DFT results

Within MS0, trigonal KGeBiI6 (P312) (remark: doubtful) is found to have a hole mass (harmonic mean over directions) of 5.720 m_e. K2InBiCl6 (R3) was studied in mBJ, where its hole mass (harmonic mean over directions) equals 0.588 m_e. Within r²SCAN, B2 MgO (at 16 GPa) is found to have a hole mass (harmonic mean over directions) of 1.056 m_e. Within EV93, orthorhombic SO2 (Aea2) (at 1.5 GPa) is found to have a hole mass (harmonic mean over directions) of 1.956 m_e. Within AM05, monoclinic TaRbP2O8 (C2/m) (+1.5% uniaxial strain along [001]) (remark: doubtful) is found to have a hole mass (harmonic mean over directions) of 3.630 m_e. Within DFT-LDA, rhombohedral CdS (R3m) is found to have a hole mass (harmonic mean over directions) of 0.329 m_e. As measured, CdS (phase not stated) has a hole mass of 0.8 m_e (weighted average). monoclinic Pb3MgS4 (C2/m) (+2% biaxial strain in the (001) plane) was studied in GGA-PBEsol, where its hole mass (harmonic mean over directions) equals 0.244 m_e, its energy relative to the unstrained cell equals 6.030 meV/atom and its mean in-plane stress, positive in tension equals 2.032 GPa. C27H20OS2 (P-1) was studied in r2SCAN+D3(BJ) (remark: doubtful), where its hole mass (harmonic mean over directions) equals 4.901 m_e.